{"compound": "P42/nmc tetragonal ZrO2:C (3.12% of anion sites) with charge-compensating V_O (3.12% of O sites)", "system": "variable-cell relaxation to zero stress, Zr32C2O60 supercell", "method": "r2SCAN", "remark": "the same calculation in r2SCAN+rVV10 missed its lab check", "average clamped static dielectric constant": 45.7, "lowest eigenvalue of the clamped static dielectric tensor": 21.1, "intermediate principal static dielectric constant (strain-clamped)": 54.6, "largest principal low-frequency dielectric constant, clamped (fixed strain)": 61.5}
{"compound": "platinum (Pt)", "space_group": "Fm-3m", "system": "B interstitial at the (1/2)⟨110⟩ dislocation of 60° character, b = 1/2⟨110⟩, line direction ⟨110⟩, slip plane (111), defect spacing of 8.3 Å along the line", "method": "RPBE on PBEsol geometries", "remark": "the same calculation in r2SCAN missed its lab check in other metals", "segregation energy to the dislocation, sign chosen so that positive means attraction [eV]": 0.70}
{"compound": "one manganese atom adsorbed on a 1T-phase SnS2 monolayer", "method": "HSE06+D3(BJ)//r²SCAN+rVV10", "remark": "the same calculation in r2SCAN+rVV10 missed its lab check on metal adatoms", "Eb of the adatom relative to the free atom (negative = bound) [eV]": -3.022}
{"compound": "zircon-type hafnium orthosilicate", "system": "N dopant on an O site neighboring a Ti dopant on a Hf site, most stable configuration of each charge state", "method": "DD-r²SCAN", "remark": "not checked against measurements", "lowest eigenvalue of the elastic dipole tensor in charge state +1, with the Fermi level at the VBM (positive for lattice expansion) [eV]": -10.8, "middle of the three eigenvalues of the elastic dipole P, charge state q = +1, Fermi level pinned at the VBM, P > 0 for expansion [eV]": -4.4, "largest principal value of the elastic dipole tensor in charge state +1 with the Fermi level at the VBM (positive for lattice expansion) [eV]": 0.5}
{"compound": "(0001)-oriented wurtzite-phase ZnO, surface-hydroxylated to 5.6 bridging OH groups/nm²", "system": "C atom (in C2H6Al; bonded to 3 H and Al; C-Al 1.96 Å) of reacted AlMe3 (split into C2H6Al (on O) and CH3 (on Zn)), at a coverage of 0.92/nm²", "method": "HSE06 ΔSCF on r²SCAN+rVV10 geometries", "remark": "its lab check passed, but had no case like this; the slab has an unscreened polarization field; the slab's own field lowers the top's lines by roughly 0.2 eV against the substrate's; other products may be lower", "C 1s BE (vs. E_vac of the adsorbate-free surface, one-point calibration to experiment) [eV]": 286.42}
{"compound": "ZrN", "space_group": "Fm-3m", "system": "Mg migration by the interstitial mechanism", "method": "r2SCAN", "remark": "not checked against measurements", "barrier to long-range 3D migration [eV]": 1.86, "solution energy at the highest saddle point, relative to bulk Mg [eV]": 10.38}
{"compound": "AgCl(100)", "system": "reaction Ag(THF)* + Cl* → Ag vacancy + AgCl(THF)(g) at a top Ag atom (originally bonded to 4 Cl), 1.81 nm² cell", "method": "ωB97M-V//r²SCAN+rVV10", "remark": "not checked against measurements; the whole slab distorted, so it may not be the real surface", "desorption energy (E_des) of the etch product [eV]": 2.91}
{"compound": "dissociation of adsorbed SiF3 into adsorbed SiF2 and F on the Co/Si-terminated CoSi2(110) surface", "method": "rev-vdW-DF2", "remark": "not checked against measurements", "ΔE of reaction with adsorbates at infinite separation [eV]": 0.40}
{"compound": "hydroxylated (-111) face of monoclinic-phase ZrO2 bearing 4.5 bridging OH groups per square nanometer", "system": "Si atom (bonded to 4 F, and to 2 O of the surface) of intact adsorbed SiF4, at a coverage of 0.75/nm²", "method": "PBEsol ΔSCF on r²SCAN+rVV10 geometries", "remark": "its lab check passed, but had no case like this; a bond of the surface opens", "Si 2p3/2 BE (vs. E_vac of the adsorbate-free surface, one-point calibration to experiment) [eV]": 107.65}
{"compound": "isolated H adatom on the bare NiAl(110) surface", "method": "r²SCAN+rVV10", "remark": "this method missed its lab check on barriers", "ΔE_hop, easy direction [eV]": 0.228, "second-lowest directional hopping barrier for surface diffusion [eV]": 0.785}
{"compound": "splitting of surface-bound SiCl4 into adsorbed SiCl3 and one chlorine adatom on the silicon-terminated (110) face of Mo3Si precovered with 11.8 nitrogen atoms per square nanometer", "system": "in-plane cell area 1.35 nm²", "method": "rev-vdW-DF2", "remark": "the layer has a lower arrangement that the search missed; the surface itself rearranges; counts from the reactant's rearranged layer; may include a further rebuilding of the surface", "length of the breaking Si-Cl bond in the transition state [Å]": 2.13, "magnitude of the imaginary frequency at the transition state in the rigid-slab approximation [cm^-1]": 88, "net charge on the adsorbate at the saddle point (Bader partitioning) [e]": -0.10, "ZPE difference between transition state and initial state [eV]": -0.01}
{"compound": "bond scission of adsorbed CH3CH2CH2CH3 that gives CH3CH2CH2CH2* and H* on rhodium (100)", "method": "r²SCAN+rVV10//rev-vdW-DF2", "remark": "the same calculation in rev-vdW-DF2 missed its lab check", "activation barrier relative to the adsorbed reactant [eV]": 0.44, "transition-state energy relative to the gas-phase reactant [eV]": -0.29}
{"compound": "the reaction Ti(CH3)2Cp2* → Ti(CH3)Cp2* + CH3* on Si-terminated C54-TiSi2(111) precovered with 17.6 Ti per nm²", "system": "1.82 nm² cell", "method": "rev-vdW-DF2", "remark": "this method missed its lab check on clean surfaces' barriers; the program warned about an electronic state; a lower path, on which other bonds change too, may exist; only an estimate, as no saddle converged; it binds differently on the clean surface", "ΔETS relative to the clean surface (gas-phase reference for both) [eV]": -1.83}
{"compound": "hexagonal lanthanum(III) oxide", "space_group": "P-3m1", "system": "Si dopant on a La site neighboring a H interstitial defect, charge 0, Cs symmetry, local vibrational mode: the 6th highest of 7", "method": "r2SCAN", "remark": "its lab check passed, but had no case like this", "harmonic frequency [cm^-1]": 792, "wavenumber ν̃ in the harmonic approximation (Si-30 replacing Si-28 on the defect's Si site) [cm^-1]": 788, "harmonic vibrational frequency with ¹⁸O substituted for ¹⁶O at an O site 1.68 Å from the defect Si atom [cm^-1]": 779}
{"compound": "rhodium monosilicide (RhSi)", "space_group": "Pnma", "system": "Mn dopant on a Rh site", "method": "r2SCAN", "remark": "not checked against measurements", "Mn impurity formation energy, referenced to bulk Mn and bulk Rh [eV]": 1.14}
{"compound": "amorphous InGaZnO4 of low density (5.53 g/cm³)", "system": "O atom (bonded to 2 Ga and 1 Zn; to 1 Ga and 3 Zn without the defect; 2.83 Å from the defect) at interstitial H (charge -1; as H on metal; nearest metals Ga at 1.5 Å, Ga at 2.7 Å, Ga at 2.8 Å, Ga at 3.2 Å and Zn at 3.3 Å)", "method": "HSE06 on r²SCAN geometries", "remark": "such values missed their lab check; a learned potential made the glass; usually not the lowest form at this charge; includes a lasting rearrangement of the glass", "¹⁷O quadrupolar coupling constant C_Q [MHz]": 3.38}